First-principles data

rev-vdW-DF2 run on layer of atomic H on the Mo(110) surface, θ_H = 10.7 atoms/nm² (remark: this method missed its lab check on pure metals) finished: mean adsorption energy per H atom (H taken from gaseous ½ H2, negative if exothermic) = -0.70 eV
PBEsol + defect scattering theory run on Ni2Al3 [P-3m1], W on Al's site, the 1a Al site (remark: not checked against measurements) finished: direction-averaged residual resistivity per atomic percent in the dilute limit = 33.3 μΩ cm per at.%
r²SCAN+rVV10 on rev-vdW-DF2 geometries run on bare anatase TiO2(101), ordered monolayer of the carboxylic acid C13H10O2 (R-COOH → RCOO* + H*, R = biphenyl-4-yl, H* on a surface anion), 5.17 molecules per nm², 2 per cell (remark: not checked against measurements; protons moved, so the layer isn't quite the equation's product) finished: grafting energy per molecule from the vapour onto the ungrafted surface (favourable when negative) = -1.65 eV
PBEsol ΔSCF on r²SCAN+rVV10 geometries run on bare (111)-oriented copper surface, Br atom (bonded to Al, and to 3 Cu of the surface) of intact adsorbed AlBr3, adsorbed at an areal density of 1.14/nm² (remark: its lab check passed, but had no case like this) finished: Br 3d5/2 core-level binding energy (CLBE, Fermi-level reference, aligned to one measured peak) = 69.04 eV
r2SCAN run on WC [P-6m2], H trapped at a vacancy of W, H next to 1 C finished: shortest H-C interatomic distance = 1.15 Å, H distance to the closest unrelaxed C site (occupied sites only) = 1.07 Å, H displacement from the center of the nearest W vacancy = 1.2 Å
ωB97M-V//r²SCAN+rVV10 run on silanol-terminated SiO2(101) in the α-cristobalite structure, αOH = 4.9 OH/nm² (single silanols only), reaction O-Ru(C5H5)(CO)2* + H2O → O-Ru(OH)(CO)2* + CpH (co-reactant's ligand exchange; following O-H* + RuCpEt(CO)2 → O-Ru(C5H5)(CO)2* + C2H6; the grafted Ru is bonded to one O of the surface), periodic surface cell, 1.63 nm² (remark: not checked against measurements) finished: ΔE_ads before reaction (negative if bound) = -0.65 eV, reaction energy ΔE, separated reactants → separated products = 2.72 eV, energy change from the separated reactants to the separated products, at the energetically preferred site found = 1.69 eV, reaction energy from separated reactants to adsorbed products, before desorption = 0.99 eV, energy cost of desorbing the gaseous product from the surface = 1.73 eV
HISS run on 4H-SiC, sulfur at the silicon position, at the k site of Si, total magnetic moment 0 μ_B for q = +2 and 1 μ_B for q = +1 (remark: the same atoms are lower as another defect; this method missed its lab check) finished: (1+/2+) CTL above the VBM = 2.33 eV, (1+/2+) CTL below the CBM = 1.35 eV
LDA run on Ce-substituted Pbca Hf0.5Zr0.5O2 (antipolar orthorhombic), Ce/(all cations) = 6.25%, no applied stress, one SQS realization with cell contents Hf15Zr15Ce2O64 finished: shortest pseudocubic lattice parameter = 4.998 Å, length of the middle pseudocubic axis = 5.043 Å, pseudocubic long-axis length = 5.210 Å